DFT results

w-Al₀.₇₅Sc₀.₂₅N:La with La at 16.7% of cation sites, film orientation (0001), biaxial strain +2%, one Al₂₈Sc₁₂La₈N₄₈ SQS, switching path: uniform, via layered hexagonal
functional: HSE06 on r2SCAN+rVV10 geometries
calculated bandgap (at the transition state): 2.2 eV

polar orthorhombic ZrO₂ with Ce substituting for 6.25% of the cations, film orientation (111), biaxial strain -2%, one Zr₃₀Ce₂O₆₄ SQS, switching path: uniform, via Pbcm, oxygen through the cation planes
functional: HSE06 on r2SCAN+rVV10 geometries
calculated bandgap (at the transition state): 4.1 eV

rock-salt Al₀.₇₅Sc₀.₂₅N co-doped with 2.08 at.% Ca and 2.08 at.% Hf (cation basis), zero pressure, one Al₃₄Sc₁₂HfCaN₄₈ SQS
functional: r2SCAN
remark: the same calculation in HSE06 missed its lab check
calculated bandgap (counting any defect levels): 1.8 eV

layered hexagonal (held flat) GaN with Ca on 16.7% of the cation sites and Ti on 16.7% of the cation sites, stress-free, one quasi-random Ga32Ca8Ti8N48 cell
functional: PBEsol
remark: the same calculation in HSE06 missed its lab check
calculated bandgap (counting any defect levels): 0.9 eV